When Co3Sn4(001) [#12] is calculated with DFT-r2SCAN, the work function φ is 4.08 eV. We ran DFT-PBEsol on Sc4TaC4(11-2) [#12] and found that its work function φ is 3.61 eV. We ran DFT-r2SCAN on Ta3C2Sb2(0001) [#166] and found that its work function φ is 4.35 eV. We ran DFT-r2SCAN on RhIr3Si2(113) [#115] and found that its work function φ is 5.12 eV. When TiBeSi(11-28) [#194] is calculated with DFT-r2SCAN, the work function φ is 4.45 eV. We ran DFT-r2SCAN on Y3Ni2RhSb3(121) [#62] (spin-unpolarized) and found that its work function φ is 3.80 eV. When the (001) surface of Ta5Re2Pt2 [I4/mmm] is calculated with DFT-r2SCAN, the work function φ is 5.19 eV. When Ti2CrC3(10-10) [#194] is calculated with DFT-r2SCAN, the work function φ is 4.14 eV. When CaF2-type PtAl2(331) is calculated with DFT-r2SCAN, the work function φ is 4.45 eV. When Ca5Au2Pb4(100) [#55] is calculated with DFT-r2SCAN, the work function φ is 3.21 eV. We ran DFT-r2SCAN on HfFeCo(013) [#74] and found that its work function φ is 4.01 eV. When Zr2W3Re(100) [#212] is calculated with DFT-r2SCAN, the work function φ is 3.84 eV. We ran r2SCAN+rVV10 on BaTh2Sb2S(001) [#129] and found that its work function φ is 1.68 eV. When Mg2Cu(101) [#70] is calculated with DFT-r2SCAN, the work function φ is 3.89 eV. We ran DFT-r2SCAN on CsRuIr2As3(10-1) [#11] and found that its work function φ is 2.94 eV. We ran DFT-r2SCAN on Sr2Fe3CuAs4(113) [#132] and found that its work function φ is 3.80 eV. We ran r2SCAN+rVV10 on Ru2ZnSn(110) [#225] and found that its work function φ is 4.63 eV. We ran r2SCAN+rVV10 on PdBi(10-12) [#194] and found that its work function φ is 4.51 eV. We ran DFT-r2SCAN on the (111) surface of Fe3Pd4 [C2/m] and found that its work function φ is 4.29 eV. We ran DFT-r2SCAN on LuRu2Si2(105) [#139] and found that its work function φ is 3.91 eV. When Ni3Al2Si3(100) [#59] (spin-unpolarized) is calculated with DFT-r2SCAN, the work function φ is 4.87 eV. When WGe2(103) [#139] is calculated with DFT-r2SCAN, the work function φ is 4.45 eV. We ran DFT-r2SCAN on Ti3Mo2GeC4(10-12) [#194] and found that its work function φ is 3.98 eV. When the (100) surface of NbNi2Cu [I4/mmm] (no spin) is calculated with DFT-r2SCAN, the work function φ is 4.50 eV.